crystal & space group & case & method & G-modulus [GPa] & elastic modulus [GPa] \\
\hline
tetragonal RhCd2H & P4/mmm, #123 & - & r²SCAN & 31 & 82 \\
BeGeN2 & P-3m1 & - & r2SCAN+rVV10 & 87 & 209 \\
tetragonal CsTl2SbTe4 & I-42m, #121 & - & r2SCAN+rVV10 & 4.6 & 12.5 \\
orthorhombic Cr4ReB5 & Cmcm, #63 & - & GGA-PBE & 204 & 503 \\
WOs & P4/mmm & - & r²SCAN & 169 & 438 \\
titanite-type CaAlTaO5 & - & - & r²SCAN & 47.2 & 125 \\
trigonal Hg2O & P3121, #152 & - & r2SCAN+rVV10 & 14 & 38 \\
tetragonal V3B2 & P4/mbm, #127 & - & GGA-PBE & 201 & 478 \\
rhombohedral MgTeO3 & R-3, #148 & - & r2SCAN+rVV10 & 29 & 69 \\
Nd2MgSiO6 & Fm-3m & no spin & GGA-PBE & 118 & 291 \\
monoclinic Tl2TeSe4 & C2/m, #12 & - & r2SCAN+rVV10 & 11.2 & 29.8 \\
tetragonal ScPd2Si2 & I4/mmm, #139 & - & r²SCAN & 46 & 125 \\
orthorhombic ScGa & Cmcm, #63 & - & r²SCAN & 52 & 129 \\
orthorhombic BaPr2NiO5 & Immm, #71 & - & r²SCAN & 60 & 155 \\
monoclinic RbAuBr3 & C2/m, #12 & - & r²SCAN & 5 & 14 \\
tetragonal LiB5S2 & I422, #97 & - & GGA-PBE & 59 & 152 \\
rhombohedral Sc2OsPt3Zn2 & R3m, #160 & - & r²SCAN & 35 & 98 \\
Tl2GeF6 & Fm-3m & - & r2SCAN+rVV10 & 7 & 20 \\
half-Heusler TaIrGe & - & - & r²SCAN & 85.8 & 227 \\
hexagonal Na3Li2Co3N3 & P-62m, #189 & - & r²SCAN & 39 & 97 \\
BaZn3V2O8(OH)2 & R-3m & - & r²SCAN & 39 & 103 \\
Cs2PoF6 & Fm-3m & - & r2SCAN+rVV10 & 5 & 15 \\
Tc2Si & I4/mmm & - & r²SCAN & 151 & 387 \\
GdPt2 & Imma & - & r²SCAN & 28 & 79 \\